Simulation summary

formula, symmetry, system, method, result, expt.
Na₉Ga₄, Cmcm, -4.5% (001) biaxial strain, r2SCAN+D4, electronic DOS in a window of about ±0.4 eV centered on the Fermi energy 0.426 states/eV per atom, -
Hf₄CNS₂, P3̄1m, -, MACE-MPA-0 (machine-learned potential), bulk modulus B 172 GPa, -
TiNbSi₂, Pmmm, uniaxial [010] strain of +1.5%, DFT-PBEsol, electronic DOS in a window of about ±0.2 eV centered on the Fermi energy 0.588 states/eV per atom; average v_F 4.587 10⁵ m/s, -
SrPbTi₂O₆, Imm2, -, DFT-PBE, theoretical bandgap 2.39 eV, Pb0.5Sr0.5TiO3 (alloy): optical gap = 3.55 eV (film)